Computed values

## HfO2(-111) (monoclinic, hydroxylated, 2.3 terminal OH nm⁻² + 2.3 bridging OH nm⁻²), N atom (in C2CoNO3; bonded to O and Co) of the adsorbed product of the step Co(CO)3(NO) → Co(CO)2(NO)* + CO, surface coverage 0.76 nm⁻²
r2SCAN ΔSCF on r2SCAN+rVV10 geometries results
remark: not checked against measurements; the product may have lower forms; less sure, as electrons probably drifted into a level that the hole pulls down
binding-energy shift ΔEb of the N 1s photoemission peak, taking N attached to both O and Co in gas-phase Co(CO)3(NO) as zero: -1.89 eV
final-state contribution to the N 1s core-level shift vs. gas-phase Co(CO)3(NO) N bonded to O and Co: -1.34 eV

## SiH3N(CH3)2* dissociation into SiH2N(CH3)2* and H* on Si-terminated TaSi2(10-12) with 6.5 preadsorbed I atoms per nm², cell cross-section 1.53 nm^2
r2SCAN+rVV10//rev-vdW-DF2 results
remark: the same calculation in rev-vdW-DF2 missed its lab check on clean surfaces' barriers; the surface itself rearranges; an adsorbed state may be short-lived; it may split as it lands; the search may have missed a lower arrangement of the layer
ETS − EIS, with the adsorbed reactant as initial state: 1.94 eV